First-principles data

| Crystal | Theory | Work of separation [J/m²] | Shortest distance across [Å] | Interface dipole [eV] |
|---|---|---|---|---|
| film of rhombohedral BiFeO3 (11-20) on double perovskite Ca3WO6 (010) | r2SCAN+rVV10 | 2.29 | 1.87 | 1.00 |
| film of tetragonal AgAlSe2 (101) on tetragonal AlInAs2 (100) [zincblende (110)] | r2SCAN+rVV10 | 0.65 | 2.43 | 0.05 |